- NiCu, (101) film, about 8 Å thick ({111} on the underlying cubic axes), with Ru for the outermost Cu: RPBE E_vac − E_F 5.17 eV
- LaNi2SiGe (110) surface in I4mm, d_slab = 4.1 Å: SevenNet-0 (machine-learned potential) surface formation energy 1.04 J/m^2